Calculated properties

Formula & Space group & Case & Theory & Remark & Result \\
\hline
h-BN & P63/mmc & Mg on B's site next to N on B's site, at the measured lattice, charge 0, spin 1/2, about C1 symmetry, nucleus: B with 3 N at 1.44 to 1.47 Å, 2.46 Å from the atom with the most spin & DD-PBE0 on HSE06 geometries & - & isotropic ¹¹B hyperfine coupling constant -1.37 MHz; axial part b of the boron-11 hyperfine tensor (where A∥ = a + 2b) 2.24 MHz; ¹¹B quadrupolar coupling constant C$_Q$ 3.39 MHz; net spin within the atom's Voronoi cell 0.043 electrons \\
single interstitial K atom in a-Ta$_{75}$Si$_{25}$ & - & relaxed from the largest voids, mean over sites & PBEsol on r2SCAN geometries & not checked against measurements; a learned potential made the glass & heat of solution relative to bulk K 6.10 eV \\
cubic BAs & F-43m & Sb on B's site, in its lowest form at each charge & DD-r2SCAN & not checked against measurements & charge-state transition level (1+/2+) referenced to the VBM 0.96 eV; pressure coefficient of ε(+2/+1) − E$_V$ 0 meV/GPa; pressure dependence of the (+2/+1) level depth below E$_C$, d(E$_C$ − E$_T$)/dP -6 meV/GPa \\
solid C16H41N3Si3 (SMILES CC(C)N=C(N(C(C)C)[Si](C)(C)C)N([Si](C)(C)C)[Si](C)(C)C) & - & molecular crystal, space group P-1, 2 formula units per primitive cell & rev-vdW-DF2 & this method missed its lab check on differences between like compounds; this functional's sublimation energies depend on the pseudopotentials & sublimation enthalpy ΔH$_{sub}$ at 298 K 113.7 kJ mol⁻¹ \\
Mo & Im-3m & W-C pair (W on Mo's site and interstitial C), 108-site supercell, 2.18 Å apart, sharing 4 host neighbours, C beside 5 Mo & r²SCAN & not checked against measurements & binding energy (positive for attraction) -0.056 eV \\
interfacial Si in the Ir(111)/Si$_3$N$_4$(0001) coincidence interface (beta polymorph of Si$_3$N$_4$) & - & one solute atom per 1.60 nm², matched at 25:3 surface cells, rotated by 30°, Si3N4 strained by 3.2% and 3.2% & r²SCAN & not checked against measurements; an idealized interface, with no sites tried inside the Si3N4 & min E$_{seg}$ vs. substitutional solute in bulk Ir (E$_{seg}$ < 0: segregation favored) -1.38 eV \\
the gas-phase protolysis Pt(CH3)2(cod) + CH3CH2OH → Pt(CH3CH2O)(CH3)(cod) + CH4 & - & cod: 1,5-cyclooctadiene & ωB97X-D3(BJ) & - & r(Pt–C) of the reacting bond in the first reactant 2.06 Å; Pt–C Mayer bond order in the first reactant (reacting bond) 0.93; Hirshfeld charge of Pt in the first reactant 0.36 e; reacting H-O bond distance in reactant 2 0.96 Å; H–O Mayer bond order in the second reactant (reacting bond) 0.98 \\
Ta$_2$C & P$\bar{3}$m1, no. 164 & chromium hopping between interstitial positions & optB86b-vdW on r2SCAN geometries & not checked against measurements & in-plane migration barrier, (001) plane 2.89 eV; upper limit on the migration energy for diffusion in all three dimensions 4.06 eV; dissolution energy of Cr at the rate-limiting saddle point (reference: bulk chromium) 7.72 eV \\
diamond cubic Si & - & substitutional tellurium dopant complexed with a substitutional tin dopant, net spin 0 μB at charge +2 and 1 μB at charge +1 & HSE & - & charge-state transition level (1+/2+) referenced to the VBM 0.77 eV; charge-state transition level (1+/2+) under the CBM 0.37 eV \\
gas-phase proton-transfer reaction Hf(CH$_3$O)$_3$I + HI → Hf(CH$_3$O)$_2$I$_2$ + CH$_3$OH & - & - & r2SCAN-D4//ωB97X-D3(BJ) & the same calculation in ωB97M-V missed its lab check on activation energies; the saddle lies below the separated products & enthalpy of activation at 298 K (singlet pathway, from separated reactants) -10.0 kJ mol⁻¹ \\
elementary step Mo(NH)(PF$_3$)$_2$* → Mo(NH)(PF$_3$)* + PF$_3$* on the Mo/N termination of β-Mo$_2$N(001) & - & - & harmonic transition-state theory on r2SCAN+rVV10//rev-vdW-DF2 & the same calculation in rev-vdW-DF2 missed its lab check on barriers; only an estimate, as no saddle converged & base-10 logarithm of the forward reaction rate constant in s⁻¹ at 200 °C 7.8; base-10 logarithm of the forward reaction rate constant in s⁻¹ at 300 °C 8.7; base-10 logarithm of the forward reaction rate constant in s⁻¹ at 400 °C 9.3; log10 of the reverse rate constant in s⁻¹ at 300 °C, per site at unit coverages 7.8 \\
OH-saturated 4H-SiC(0001), each outermost Si carrying one OH & - & ordered monolayer of the aminosilane C15H36N2Si (O-H* + R-SiMe2(NMe2) → O-SiMe2R* + HNMe2, R = 11-aminoundecyl), 3.05 molecules per nm², 1 per cell & rev-vdW-DF2 & on the hexagonally stacked one of this polytype's two terraces & total number of gauche linkages in the tails 0 per cell; average number of bonds formed with the substrate 1 per molecule; length of the bond between the molecule's silicon atom and the surface oxygen atom 1.68 Å \\